Computed values

According to r²SCAN+rVV10, the band of the O-H stretch of OH bonded to Hf (the lower in wavenumber of 2 such; one mode per cell) at the reacting site after the step O-HfCl2(OH)* + H2O → O-HfCl(OH)2* + HCl (earlier: HfCl4 binds at O-H and loses Cl as HCl, then H2O replaces the grafted group's Cl with OH, releasing HCl) on low-cristobalite SiO2(101) (single-silanol coverage: 4.9 nm⁻²) (in-plane cell area of 1.6 nm²) (remark: the product may have lower forms) has an average interatomic distance in the bonds that stretch of 0.962 Å and a longitudinal interatomic force constant (Cartesian IFC) of the bond of 49.7 eV/Å².